Crystal  System  Theory  Displacement of Ba from the lattice site [Å]
diamond (C)  barium at a substitutional site, neutral  DFT (r2SCAN)  0.32
MgO  substitutional barium on the magnesium site, neutral  DFT (r2SCAN)  0.00
GaN  substitutional barium on the gallium site, charge -1  DFT (r2SCAN)  0.09